DFT results

Q: What does r2SCAN with HSE06 band edges give for Cu on In's site in chalcopyrite CuInSe2 [I-42d] (remark: further charges may be stable)?
A: The unpaired electron number in the q = 0 state is 2 and the unpaired electron number in the q = -1 state is 1.

Q: What does DFT-r2SCAN give for orthorhombic F5 Sb1 Sr1(010) [Pbcm] (terminated by 2 F over Sb)?
A: The displacement of surface fluorine atoms away from the middle of the slab is -0.17 angstrom.

Task: estimate the r2SCAN+rVV10 with HSE06 band edges result for a substitutional In impurity at the Cd site in monoclinic Cd1 P1 Sb1 Sn1 [Cc] (growth conditions most conducive to defect formation).
Answer: defect formation energy with EF halfway between the VBM and CBM 0.17 eV

Q: What does r2SCAN+rVV10 give for triclinic CuSeO4·5H2O(001) [P-1] (terminated by a half-occupied layer of Cu over O)?
A: The magnetization integrated within the sphere around each topmost Cu atom is 0.70 μB.

Task: estimate the DFT-r2SCAN result for a random alloy of Gd2Ti0.75Sn1.25O7 [Fd-3m].
Answer: enthalpy of mixing 5.0 meV atom⁻¹, solid-solution interaction parameter W 0.118 eV per shared site, net magnetic spin moment μ_spin 0.00 Bohr magnetons per atom, mass density 7.28 g cm⁻³ and deviation from Vegard's law, (V − V_Vegard)/V_Vegard 0.0 %

Task: estimate the DFT-r2SCAN result for rock-salt scandium monoarsenide(100) [Fm-3m] (terminated by ScAs over ScAs).
Answer: surface energy 0.7 J/m2

Task: estimate the DFT-HSE06 result for a H interstitial defect in hexagonal barium monotelluride [P6_3/mmc].
Answer: trap level Et − Ev (1-/1+) 0.80 eV and trap depth Ec − Et (1-/1+) 1.21 eV

Task: estimate the r2SCAN with HSE06 band edges result for a substitutional F impurity at the O site in monoclinic La1 O9 Ta3 [C2/m] (4i site at (0.32, 0, 0.0), under the growth conditions most favorable for the defect).
Answer: defect formation energy with EF halfway between the VBM and CBM -1.73 eV

Task: estimate the DFT-HSE06 result for Mn on Zr's site in La2Zr2O7 [C2/m].
Answer: trap level Et − Ev (1+/2+) 0.34 eV, trap depth Ec − Et (1+/2+) 5.30 eV, trap level Et − Ev (0/1+) 2.16 eV, donor ionization energy (0/1+) 3.48 eV, acceptor ionization energy (1-/0) 2.34 eV and trap depth Ec − Et (1-/0) 3.30 eV

Task: estimate the DFT-r2SCAN result for monoclinic Cu2 Ir1 O5(132) [C2/c] (terminated by Cu0.5O (out of Cu2 Ir1 O5) over Cu1.5IrO4 (out of Cu2 Ir1 O5) and Cu2 Ir1 O5).
Answer: surface energy 1.3 J/m2

Q: What does DFT-r2SCAN give for Heusler Co2FeGe(111) [Fm-3m] (terminated by a half-occupied layer of Fe over Co)?
A: The average surface stress (fxx + fyy)/2 (positive in tension) is 1.9 N/m.

Task: estimate the DFT-HSE06 result for zircon-type holmium vanadate(101) (terminated by Ho over 2 O, from the bulk band edges) (remark: 4f levels left out).
Answer: ionization potential (IP) 6.8 eV

Task: estimate the DFT-r2SCAN result for monoclinic Ag2 Ni1 O4 Rh1(100) [P2/m] (terminated by O over AgRh and, on the other side, terminated by O over AgNi).
Answer: average surface formation energy 0.99 J/m2 and isotropic part of the mean tensile surface stress 0.7 N/m

Q: What does r2SCAN with HSE06 band edges give for Tb on Sr's site in SrGa2O4 [P21/c] (site 4e at 0.46 0.74 0.15, in the growth that favours it most)?
A: The defect formation energy with EF halfway between the VBM and CBM is -0.46 eV.

Q: What does r2SCAN+rVV10 give for trigonal Cu2 Mg2 Sb4 Sr3(0001) [P-3m1] (terminated by Mg over Sb, from the bulk band edges)?
A: The electron affinity (EA) is 2.6 eV.

Q: What does DFT-r2SCAN give for cubic ordered Mg0.75Zn0.25O(211) [P-43m] (terminated by a half-occupied layer of Mg2O2 over MgZnO2)?
A: The average surface formation energy is 1.87 J/m2, the offset of occupied surface levels above the VB edge is 1.00 eV, the energy separation of unfilled surface states below the conduction-band bottom is 0.22 eV and the isotropic part of the mean tensile surface stress is 1.8 N/m.